DFT results

r2SCAN+U gives AgMn3(CO3)4 (R32) an EFG tensor eigenvalue Vzz for Ag of -3.41 ×10²¹ V/m², a η of the EFG at Ag of 0.00, an EFG tensor eigenvalue Vzz for Mn of -1.43 ×10²¹ V/m², a η of the EFG at Mn of 0.14, a Mn NQCC (absolute value) of 11.4 MHz and a highest-frequency Mn NQR line of 3.40 MHz.